Computed values

[SG4] (100)-oriented MoNb7 surface (I4/mmm), 11.5 Å thick film (remark: doubtful: it includes the strain energy of another functional's geometry): γ_surf = 2.48 J/m2
[SOGGA] (110)-oriented AuGa3Sc4 surface (P4/mmm), 11.8 Å thick film (remark: doubtful: it includes the strain energy of another functional's geometry): γ_surf = 1.40 J/m2
[MACE-MPA-0 (machine-learned potential)] (101)-oriented Nb2PdZr2 surface (I4/mmm), 9.8 Å thick film: γ_surf = 2.00 J/m2
[PET-OMat-S (machine-learned potential)] (101)-oriented tetragonal IrV surface, 13.1 Å thick film: γ_surf = 2.21 J/m2